DFT results

1. amorphous oxide of Ga and Zn in the atomic ratio 2:1, Ga atom (bonded to 4 O at 1.84 to 1.87 Å), defect-free, quenched sample 8: LAK on r2SCAN geometries (remark: such values missed their lab check; a learned potential made the glass) nuclear quadrupole coupling constant C_Q of ⁷¹Ga 13.8 MHz
2. the intermediate in the aqueous cleavage of the Si-Br bond of Si(SiH3)3-Br (a cluster model of silicon after a halogen's etch) by HF, 4 further explicit waters, etchant at 1 mol/L, associative path; at this point: adduct: B3LYP-D4/C-PCM interatomic distance r(Si-Br) for the bond to the departing group 2.872 Å, new Si–F bond length 1.749 Å, angle between the newly formed bond and the leaving-group bond 180 °
3. sapphire (Al2O3), Ag atom occupying an Al lattice site, charge 0, spin 1, about C3 symmetry, nucleus: O with 4 Al at 1.84 to 2.00 Å, 4.2 Å from the atom with the most spin, mean of 3 alike: DD-PBE0 on HSE06 geometries ¹⁷O isotropic hyperfine coupling constant -2.55 MHz, electron–nuclear dipolar coupling constant T for ¹⁷O (A∥ = A_iso + 2T) -1.03 MHz, ¹⁷O C_Q 2.20 MHz, Voronoi atomic spin population ρ 0.011 electrons
4. amorphous oxide of In and Zn in the atomic ratio 2:1, In atom (bonded to 4 O; 3.10 Å from the defect) at interstitial H (charge -1; as H on metal; nearest metals Zn at 1.7 Å, In at 2.0 Å, Zn at 2.5 Å, In at 3.1 Å and In at 3.3 Å): HSE06 on r2SCAN geometries (remark: such values missed their lab check, which had only other elements; a learned potential made the glass; usually not the lowest form at this charge; includes a lasting rearrangement of the glass) ¹¹⁵In quadrupolar coupling constant C_Q 249 MHz
5. AbbA BcA-stacked SnSSe/GaSe heterobilayer with SnSSe on top (S-Sn-Se from the bottom), sites lettered from the bottom, anions in capitals, strained to a common lattice: HSE06-D3(BJ) on r2SCAN+rVV10 geometries (remark: not checked against measurements) potential step (top vacuum minus bottom vacuum) 245.2 mV
6. non-crystalline HfO2 carrying 6.7 OH per nm² of surface, Al atom (bonded to H and 2 C, and to O of the surface) of intact adsorbed AlHMe2, coverage 0.84 per nm²: r2SCAN ΔSCF on r2SCAN+rVV10 geometries (remark: its lab check passed, but had no case like this; one small patch, and a learned potential made the glass; its calibration, in a metal, may not carry over) Al 2p3/2 binding energy (referenced to the vacuum level of the adsorbate-free surface, calibrated to one measured line) 77.00 eV
7. individual Hf atom on the (110) surface of Cu: transition-state theory on r2SCAN+rVV10 (remark: this method missed its lab check on barriers; the adatom is metastable, as it's lower once it enters or rearranges the surface; the adatom is partly embedded, or the surface buckles under it; the prefactor is assumed, and may be tenfold off) single-path hopping rate in the most favourable direction at 25 °C 1e+09 s⁻¹, single-path hopping rate in the most favourable direction at 100 °C 4.8e+09 s⁻¹, single-path hopping rate in the most favourable direction at 250 °C 2.9e+10 s⁻¹, single-path hopping rate in the most favourable direction at 400 °C 7.8e+10 s⁻¹
8. monolayer of MoS2, then modified (S replaced by 2 O: 2.9 per nm²), recoil ejection of O from the surface, kick along the outward normal to the O atom, which has 1 O-Mo bond to the surface and is outermost, 1.40 nm² cell at 0 K: r2SCAN molecular dynamics (remark: not checked against measurements) estimated outward kinetic energy E_k retained by the oxygen atom after ejection by a recoil of 7.327 eV 0.19 eV, estimated outward kinetic energy E_k retained by the oxygen atom after ejection by a recoil of 9.142 eV 2.29 eV
9. zinc-blende ZnS [F-43m], Al atom occupying a Zn lattice site paired with H at an interstitial site, charge 0, C3v symmetry: HSE06 at r2SCAN's lattice bond length r(Al–H) at the defect centre (64-site cell, one-point Brillouin-zone sampling) 1.639 Å
10. SiH3SiH2 adsorbed on Mo(110) precovered with 5.3 I per nm², 1.12 nm² cell: rev-vdW-DF2 (remark: this method missed its lab check on clean surfaces; the layer rearranges into a higher form than its reference, and a lower one may exist; an adsorbate has partly split; an adsorbed state may be short-lived) E_form using SiH4 gas and H2 gas as references -1.74 eV, change in adsorption energy relative to the clean surface (positive = weaker binding) 0.51 eV
11. SiHCl3* → SiHCl2* + Cl* over Si-terminated C54-TiSi2(111) in the presence of 10.3 Cl per nm², 1.36 nm² cell: rev-vdW-DF2 (remark: this method missed its lab check on clean surfaces' barriers; the layer has a lower arrangement that the search missed; the surface itself rearranges; counts from the reactant's rearranged layer; the top may be too high, as its layer is in a higher form than the reactant's; may include a further rebuilding of the surface; the clean surface's value is doubtful) transition-state energy relative to that on the clean surface, both referenced to the gas phase 1.63 eV
12. ordered Mg0.5Zn0.5O [Pmc21], Bi atom occupying a Mg lattice site, an ordered alloy, with the pure elements as reservoirs: r2SCAN with HSE06 band edges (remark: not checked against measurements) formation energy with the Fermi level at midgap 4.12 eV, most stable charge state with the Fermi level at midgap 1 e
13. 2H-AlN, Mn atom occupying an Al lattice site, net spin 4 μB at charge 0 and 5 μB at charge -1: HISS (remark: such values missed their lab check) vertical photoluminescence energy for electron capture at charge 0 3.17 eV, vertical photoionisation energy for electron release from charge state -1 5.01 eV, vertical transition energy for radiative hole capture, initial charge state -1 1.61 eV, optical ionization energy (vertical) for hole detrapping from charge 0 3.45 eV
14. reaction HfH(cyclo[CCHCHCHCH])Cl* → HfH(cyclo[CCHCHCHCH])* + Cl* on Hf/N-terminated HfN(100): rev-vdW-DF2 breaking Hf-Cl bond distance at the TS 3.38 Å, ν‡ (magnitude of the imaginary frequency, fixed slab) 85 1/cm, q_ads(TS), net Bader charge -1.06 e, ZPE difference between transition state and initial state -0.03 eV
15. amorphous LaAlO3, reaction Al-O + H2 → Al-H + H-O of one molecule with one Al-O bond, at one 1.78 Å bond picked for a low transition state, with the attacked Al bonded to 4 O, and the leaving O to 3 Al and 1 La at angles of 91°, 92° and 175° to the bond: PBE0-D3(BJ) on r2SCAN+rVV10 geometries (remark: the same calculation in r2SCAN+rVV10 missed its lab check on reaction energies; a learned potential made the glass; other bonds change too; the search is unsure in glasses with a metal; the attacked bond doesn't fully break) energy change on reaction, starting from the free gas and the gas-free glass (negative when favoured) 0.32 eV
16. Zr [P63/mmc], F at an interstitial site, most stable site, F next to 6 Zr: r2SCAN F vibrational energy ħω (lowest of three modes, frozen host lattice) 35 meV, second-lowest of the three local vibrational mode energies of F (host atoms fixed) 35 meV, ħω_max of the three F modes (fixed host) 36 meV
17. the reaction Hf(CH3O)(MeCp)2(CH3)* → Hf(CH3O)(MeCp)2(CH2)* + H* on Si-terminated HfSi(210) (axes b < c < a): RPBE//rev-vdW-DF2 (remark: this method puts whole depositions too far uphill) reaction energy E_rxn, non-interacting separate adsorbates -0.04 eV
18. surface reaction O3_ads → O2_ads + O_ads on Ir(111) with 7.8 × 10¹⁴ cm⁻² of preadsorbed CO, 1.03 nm² cell: optB88-vdW//rev-vdW-DF2 (remark: the same calculation in rev-vdW-DF2 missed its lab check on clean surfaces' barriers; the layer rearranges into a higher form than its reference, and a lower one may exist; an adsorbed state may be short-lived; it may split as it lands; no saddle, as the path falls straight to the products; the top lies below the separated reactants or products) peak energy of the proposed reaction pathway with respect to the adsorbed reactant -0.07 eV
19. (0001) surface of β-Si3N4 terminated by NH2 (6.0 nm⁻²) and NH (6.0 nm⁻²), etch step (*N)2(*NH)Si(CH3) + HF(g) → (*N)2(*NH)SiF + CH4(g) (HF replacing CH3), 1.50 nm² cell: rev-vdW-DF2//r2SCAN+rVV10 (remark: r2SCAN+rVV10 missed its lab check on barriers; a higher saddle may lie on the way) activation energy from the adsorbed state 2.00 eV, E_TS (relative to separated reactants) 1.26 eV, ΔE‡_rev (adsorbed products → TS) 3.09 eV
20. SiH3Br(ads) → SiH2Br(ads) + H(ads) on clean Si-terminated ZrSi2(021), axes c < a < b: RPBE//rev-vdW-DF2 (remark: not checked against measurements) reaction energy E_rxn, non-interacting separate adsorbates -1.08 eV
21. Al7BN8 [Cm], Mo at an interstitial site, an ordered alloy: HSE06 (remark: a lower state may be missing; less sure for a partly filled d or f shell; a charge may not be stable; the host's gap may be too narrow; this method missed its lab check) transition level (4+/3+) above E_v 1.14 eV, transition level (4+/3+) below E_c 3.91 eV, triple donor level (3+/2+) above E_v 1.31 eV, triple donor level (3+/2+) below E_c 3.74 eV
22. hydroxylated monoclinic ZrO2(-111) surface (4.5 bridging OH/nm²), Br atom (bonded to Hf; one of 2 alike) of intact adsorbed HfBr4, coverage 0.75 per nm²: r2SCAN ΔSCF on r2SCAN+rVV10 geometries (remark: not checked against measurements; a bond of the surface opens) Br 3d5/2 core-electron binding energy shift (ΔCEBE) relative to Br bound to Hf in an isolated HfBr4 molecule -3.02 eV, ΔBE_initial(Br 3d5/2) vs. Br bonded to Hf in HfBr4(g) -2.04 eV, electronic relaxation part of the bromine 3d5/2 XPS shift, referenced to Br attached to Hf in HfBr4 vapour -0.98 eV
23. excess carbon atom in a-W2C, in one cell, at the highest saddle of the easiest endless path, with nearby atoms C 1.90, C 1.91, W 2.04, W 2.07, W 2.16, W 2.21, W 2.48 Å away, without zero-point energy: PBEsol on rescaled r2SCAN geometries (remark: not checked against measurements; exchange with the host's own atoms wasn't searched, and may be easier; for H in metallic glasses such barriers are mostly above the measured ones; a learned potential made the glass) activation energy for permeation per atom, referenced to carbon in diamond 1.99 eV, diffusion activation energy E_D 2.36 eV
24. homogeneous gas-phase protolytic reaction between Pt(CH3)2(CO)2 and HI producing Pt(CH3)I(CO)2 and CH4: ωB97X-D3(BJ) S(products) − S(reactants) at 298 K and 1 bar -11.7 J/(mol K), vibrational zero-point term in Δ_rH 9.5 kJ/mol